r²SCAN gives In3Mg2Pd3 (P63/mcm) a ΔEf of -0.6 eV per atom.
r²SCAN predicts that BMgY (Cmcm) has a reflectivity (450 nm) of 57 %, a reflectivity (550 nm) of 59 %, a reflectivity (633 nm) of 62 % and a reflectivity (650 nm) of 63 %.
r²SCAN+rVV10 shifted to the HSE06 gap gives S2Sn (R-3m) an ordinary index no at 589 nm (E ⊥ c) of 2.67 and a RI at 589 nm (along c) of 2.43. In experiments on S2Sn (P-3m1), the refractive index is 2.85 (in the basal plane) and the refractive index is 2.16 (along c).
r²SCAN predicts that Ge2Ir3Sn2 (C2/m) has a real dielectric function ε1(633 nm) of 1.2 and an ε2 at 633 nm of 15.
r²SCAN predicts that Cs2TiF6 (Fm-3m) has a Cs 5p PDOS per atom integrated over occupied states of 6.0, a barycentre of the filled part of the Cs 5p band referenced to the valence band edge Ev of -3.84 eV, a Ti 3d PDOS per atom integrated over occupied states of 1.8, a barycentre of the filled part of the Ti 3d band referenced to the valence band edge Ev of -2.13 eV, a F 2p PDOS per atom integrated over occupied states of 5.6 and a barycentre of the filled part of the F 2p band referenced to the valence band edge Ev of -0.98 eV.
r²SCAN+rVV10 predicts that H6Na2O6Pb (R-3) has an average Bader volume per Na atom of 8.0 Å3, an average Bader volume per Pb atom of 14.0 Å3, an average Bader volume per O atom of 16.5 Å3 and an average Bader volume per H atom of 2.4 Å3.
r²SCAN gives As2Cu4Sr (R-3m) an average Bader volume per Sr atom of 18.7 Å3, an average Bader volume per Cu atom of 12.9 Å3 and an average Bader volume per As atom of 23.7 Å3.
r²SCAN+U gives Li2MnO4Si (Pmn21) an average Bader volume per Li atom of 3.0 Å3, an average Bader volume per Mn atom of 11.8 Å3, an average Bader volume per Si atom of 2.8 Å3 and an average Bader volume per O atom of 15.8 Å3.